Simulation summary

α-dibismuth triselenide, interstitial N
functional: r²SCAN+rVV10
remark: this charge state isn't settled
net atomic charge of N from Bader analysis, defect charge state +3: -1.12 e
net atomic charge of N from Bader analysis, defect charge state +1: -1.18 e